Calculated properties

Crystal & Case & Method & Remark & Result \\
\hline
a-InGaZnO$_4$ (cooling rate 270 K/ps) & In atom (neighbours O at 2.03, 2.05, 2.21, 2.25 and 2.31 Å; nearest metal Ga at 2.88 Å; 2.4 Å from the defect) at an O vacancy (charge +2; the missing O was bonded to 2 In and 2 Zn; nearest metals In at 2.2 Å, In at 2.4 Å, Zn at 2.7 Å, Zn at 2.9 Å and Zn at 3.1 Å) & LAK on r2SCAN geometries & such values missed their lab check, which had only other elements; a learned potential made the glass; the sign means little, as η is near 1 & quadrupole coupling C_Q of ¹¹⁵In -296 MHz; field-gradient asymmetry η 0.91 \\
amorphous phase of In-Ga-Zn-O with 3:1:1 cation stoichiometry & In atom (with a share of the trapped electrons; neighbours O at 2.08, 2.11 and 2.14 Å; nearest metal In at 2.76 Å; 1.56 Å from the defect) at an O vacancy holding one H (charge -1; as H on metal; the missing O was bonded to 2 In and 1 Zn; nearest metals In at 1.6 Å, In at 2.1 Å, In at 2.2 Å, Zn at 2.6 Å and Zn at 3.1 Å) & DFT (r2SCAN) & such values missed their lab check, which had only other elements; a learned potential made the glass; it may ionize in a larger cell; metals trap two of the electrons, and in HSE06 such forms are almost never as stable as charge +1 & quadrupole coupling C_Q of ¹¹⁵In 284 MHz; field-gradient asymmetry η 0.70 \\
amorphous phase of In-Ga-Zn-O with 4:2:3 cation stoichiometry & In atom (bonded to 5 O at 2.03 to 2.19 Å), defect-free, melt-quenched sample 4 & DFT (r2SCAN) & such values missed their lab check, which had only other elements; a learned potential made the glass; the sign means little, as η is near 1 & quadrupole coupling C_Q of ¹¹⁵In 347 MHz; field-gradient asymmetry η 0.90 \\
amorphous In-Ga-Zn oxide (In:Ga:Zn = 2:2:1) & In atom (bonded to 6 O; 3.01 Å from the defect) at interstitial H (charge -1; as H on metal; nearest metals Ga at 1.7 Å, Zn at 1.7 Å, In at 3.0 Å, Ga at 3.0 Å and In at 3.2 Å) & HSE06 on r2SCAN geometries & such values missed their lab check, which had only other elements; a learned potential made the glass; usually not the lowest form at this charge; includes a lasting rearrangement of the glass & quadrupole coupling C_Q of ¹¹⁵In -221 MHz \\
amorphous In-Ga-Zn oxide (In:Ga:Zn = 10:1:1) & In atom (bonded to 6 O; 3.31 Å from the defect) at an O vacancy (charge +2; the missing O was bonded to 4 In; nearest metals In at 2.1 Å, In at 2.3 Å, In at 2.7 Å, In at 2.9 Å and In at 3.2 Å) & DFT (r2SCAN) & such values missed their lab check, which had only other elements; a learned potential made the glass; the sign means little, as η is near 1 & quadrupole coupling C_Q of ¹¹⁵In 75 MHz; field-gradient asymmetry η 0.92 \\
amorphous In-Ga-Zn oxide (In:Ga:Zn = 4:1:1) & In atom (bonded to 5 O and 1 H; to 6 O without the defect; 1.93 Å from the defect) at an O vacancy holding one H (charge -1; as H on metal; the missing O was bonded to 2 In and 2 Ga; nearest metals Ga at 1.8 Å, Ga at 2.2 Å, In at 2.3 Å, In at 2.3 Å and Ga at 3.4 Å) & DFT (r2SCAN) & such values missed their lab check, which had only other elements; a learned potential made the glass; the structure isn't a minimum in HSE06; it may ionize in a larger cell; metals trap two of the electrons, and in HSE06 such forms are almost never as stable as charge +1 & quadrupole coupling C_Q of ¹¹⁵In 169 MHz; field-gradient asymmetry η 0.86 \\
In$_2$O$_3$ (amorphous) & In atom (bonded to 5 O at 2.09 to 2.22 Å), defect-free, melt-quenched sample 2 & DFT (r2SCAN) & such values missed their lab check, which had only other elements; a learned potential made the glass & quadrupole coupling C_Q of ¹¹⁵In 222 MHz; field-gradient asymmetry η 0.29 \\
amorphous indium zinc oxide with an atomic In:Zn ratio of 1:1 & In atom (bonded to 5 O; 2.10 Å from the defect) at an O vacancy (charge +2; the missing O was bonded to 2 In and 1 Zn; nearest metals In at 2.0 Å, In at 2.1 Å, Zn at 2.8 Å, Zn at 3.3 Å and Zn at 3.5 Å) & HSE06 on r2SCAN geometries & such values missed their lab check, which had only other elements; a learned potential made the glass; the sign means little, as η is near 1 & quadrupole coupling C_Q of ¹¹⁵In 222 MHz \\
amorphous phase of In-Ga-Zn-O with 1:1:2 cation stoichiometry & In atom (bonded to 6 O at 2.09 to 2.27 Å), defect-free, melt-quenched sample 1 & r2SCAN with semicore states & such values missed their lab check, which had only other elements; a learned potential made the glass & quadrupole coupling C_Q of ¹¹⁵In 232 MHz \\
amorphous phase of In-Ga-Zn-O with 2:1:1 cation stoichiometry & In atom (bonded to 6 O; 2.63 Å from the defect) at interstitial H (charge -1; as H on metal; nearest metals In at 1.8 Å, Ga at 2.4 Å, In at 2.6 Å, In at 3.2 Å and Zn at 3.4 Å) & HSE06 on r2SCAN geometries & such values missed their lab check, which had only other elements; a learned potential made the glass; usually not the lowest form at this charge; includes a lasting rearrangement of the glass; the sign means little, as η is near 1 & quadrupole coupling C_Q of ¹¹⁵In 239 MHz \\
amorphous phase of In-Ga-Zn-O with 3:1:2 cation stoichiometry & In atom (bonded to 5 O; 3.40 Å from the defect) at interstitial H (charge -1; as H on metal; nearest metals In at 1.7 Å, Ga at 2.9 Å, In at 3.0 Å, In at 3.4 Å and In at 3.4 Å) & LAK on r2SCAN geometries & such values missed their lab check, which had only other elements; a learned potential made the glass; usually not the lowest form at this charge & quadrupole coupling C_Q of ¹¹⁵In -205 MHz \\
amorphous In-Ga oxide (In:Ga = 1:2) & In atom (with a share of the trapped electrons; neighbours O at 2.12, 2.15, 2.18 and 2.62 Å; nearest metal In at 2.72 Å; 2.85 Å from the defect) at interstitial H (charge -1; as a hydroxyl; nearest metals Ga at 2.4 Å, In at 2.5 Å, In at 2.8 Å, Ga at 2.9 Å and Ga at 3.0 Å) & LAK on r2SCAN geometries & such values missed their lab check, which had only other elements; a learned potential made the glass; it may ionize in a larger cell; metals trap two of the electrons, and in HSE06 such forms are almost never as stable as charge +1 & quadrupole coupling C_Q of ¹¹⁵In -289 MHz; field-gradient asymmetry η 0.40 \\
amorphous indium gallium oxide with an atomic In:Ga ratio of 3:1 & In atom (bonded to 4 O and 1 H; to 4 O without the defect; 1.96 Å from the defect) at interstitial H (charge -1; as H on metal; nearest metals In at 1.9 Å, In at 2.0 Å, In at 3.2 Å, In at 3.4 Å and In at 3.5 Å) & HSE06 on r2SCAN geometries & such values missed their lab check, which had only other elements; a learned potential made the glass; usually not the lowest form at this charge; the sign means little, as η is near 1 & quadrupole coupling C_Q of ¹¹⁵In -252 MHz \\
amorphous In-Ga-Zn oxide (In:Ga:Zn = 2:1:2) & In atom (bonded to 4 O; 3.45 Å from the defect) at an O vacancy holding one H (charge -1; as H on metal; the missing O was bonded to 1 In, 1 Ga and 1 Zn; nearest metals Ga at 1.9 Å, Zn at 1.9 Å, In at 2.2 Å, In at 3.5 Å and Ga at 3.5 Å) & DFT (r2SCAN) & such values missed their lab check, which had only other elements; a learned potential made the glass; it may ionize in a larger cell; metals trap two of the electrons, and in HSE06 such forms are almost never as stable as charge +1 & quadrupole coupling C_Q of ¹¹⁵In 325 MHz; field-gradient asymmetry η 0.05 \\